| crystal | symmetry | system | functional | remark | ionization energy [eV] | expt. |
|---|---|---|---|---|---|---|
| ScGaN2 | R-3m | (10-10) surface, 3.6 Å film | PBEsol | - | 4.5 | - |
| corundum-type In2O3 | R-3c, rhombohedral | (0001) surface plane, thickness t = 7.2 Å | HSE06 | - | 7.8 | In2O3 (Ia-3): ionisation energy 8.15 eV |
| SiGe | I-4m2 | (100) surface, 7.9 Å film, hydrogen-capped | HSE06 | - | 5.0 | - |
| In4Ga2Se5S | - | neutral Se vacancy (site 4 of 5) in a sheet, calculated in a cell of 36 atoms | HSE06@PBE | doubtful | 6.0 | - |